DFT results

formula & case & theory & remark & result \\
\hline
a-GaZnO (Ga:Zn = 1:1) & Ga atom (bonded to 4 O; 3.06 Å from the defect) at interstitial H (charge -1; as H on metal; nearest metals Zn at 1.7 Å, Zn at 1.8 Å, Ga at 3.0 Å, Ga at 3.1 Å and Ga at 3.1 Å) & r2SCAN meta-GGA & such values missed their lab check; a learned potential made the glass; usually not the lowest form at this charge & C_Q (e²qQ/h) of ⁷¹Ga -17.1 MHz; quadrupole asymmetry parameter η 0.71 \\
a-GaZnO (Ga:Zn = 1:2) & Ga atom (bonded to 4 O; 2.94 Å from the defect) at interstitial H (charge +1; as a hydroxyl; nearest metals Zn at 2.3 Å, Zn at 2.5 Å, Ga at 2.6 Å, Zn at 2.8 Å and Ga at 2.9 Å) & r2SCAN meta-GGA & such values missed their lab check; a learned potential made the glass; includes a lasting rearrangement of the glass; the sign means little, as η is near 1 & C_Q (e²qQ/h) of ⁷¹Ga -9.3 MHz; quadrupole asymmetry parameter η 0.98 \\
a-InGaO (In:Ga = 1:1) & Ga atom (bonded to 4 O; 3.22 Å from the defect) at an O vacancy holding one H (charge -1; as H on metal; the missing O was bonded to 1 In and 2 Ga; nearest metals Ga at 1.6 Å, Ga at 1.6 Å, In at 2.3 Å, In at 3.4 Å and Ga at 3.6 Å) & LAK on r²SCAN geometries & such values missed their lab check; a learned potential made the glass; metals trap two of the electrons, and in HSE06 such forms are almost never as stable as charge +1 & C_Q (e²qQ/h) of ⁷¹Ga 15.9 MHz \\
amorphous In-Ga-Zn oxide (In:Ga:Zn = 2:3:1) & Ga atom (bonded to 4 O at 1.80 to 1.90 Å), defect-free, quenched sample 8 & HSE06 on r²SCAN geometries & such values missed their lab check; a learned potential made the glass; the sign means little, as η is near 1 & C_Q (e²qQ/h) of ⁷¹Ga 14.4 MHz \\